Simulation summary

Ru(0001), with a quarter layer of O in hcp hollows (2×2), etch step *Ru + *OH + HF(g) → *Ru-F + H2O(g) (HF turning OH into H2O; once the site has reacted with 1 HF), 1.01 nm² slab cell; rev-vdW-DF2//r2SCAN+rVV10 (remark: not checked against measurements; a better way to the gas may need less; no saddle was found; the barrier from the intact adsorbed state is unknown); overall barrier height with desorption, max(E_j − E_i) for state j after state i 1.37 eV
pristine amorphous HfO2 surface, etch step *OH + *OH → *O + H2O(g) (H2O forming from OH and a neighbouring OH; once the site has reacted with 2 HCl), 1.19 nm² slab cell; rev-vdW-DF2//r2SCAN+rVV10 (remark: not checked against measurements; a better way to the gas may need less; one patch of a glass that a learned potential made; the initial surface may have a lower form); overall barrier height with desorption, max(E_j − E_i) for state j after state i 1.93 eV
α-quartz SiO2(0001) with 9.7 geminal OH groups per nm², etch step (*O)2SiF2 + HF(g) + H2O(g) → (*O)SiF3 + *OH + H2O(g) (HF breaking the Si-O back bond, with H2O as the proton's relay), 1.44 nm² slab cell; HSE06-D3(BJ)//r2SCAN+rVV10 (remark: r2SCAN+rVV10 missed its lab check on barriers; a better way to the gas may need less; a higher saddle may lie on the way; a lower path may exist; the saddle covers only a later part of the step); overall barrier height with desorption, max(E_j − E_i) for state j after state i 1.39 eV
Mo(110) bearing 0.9 terrace F per nm², etch step *MoOF2 + *F → MoOF3(g) (the Mo is an adatom, and takes F from the terrace), 1.12 nm² slab cell; RPBE//r2SCAN+rVV10 (remark: not checked against measurements; a structure isn't fully relaxed; the open-shell product is less sure); overall barrier height with desorption, max(E_j − E_i) for state j after state i 2.64 eV
silicon (100)-(2×1) surface, dimer dangling bonds each saturated by one H, reaction Si-H* + CoCp2 → Si-Co(C5H5)* + CpH (ligand exchange on a hydrogen-ended surface), in-plane supercell area 1.18 nm²; r2SCAN+rVV10 (remark: not checked against measurements; a spin crossing wasn't calculated; its electronic state is in doubt); overall kinetic barrier for reaction and desorption (largest cumulative climb between any state and a later one) 1.63 eV
Ir(111) with 8.8 F per nm² on its terrace, etch step *IrF4 + *F → IrF5(g) (the Ir is an adatom, and takes F from the terrace), 1.02 nm² cell; rev-vdW-DF2//r2SCAN+rVV10 (remark: not checked against measurements; its electronic state is in doubt; the open-shell product is less sure); overall barrier height with desorption, max(E_j − E_i) for state j after state i 3.39 eV
inward diffusion of H at the Rh(111) surface, 1.8 H atoms/nm², from its most stable site on the surface to that up to 2.15 Å deep; RPBE on rescaled rev-vdW-DF2 geometries; overall classical barrier height (ZPE excluded) 0.71 eV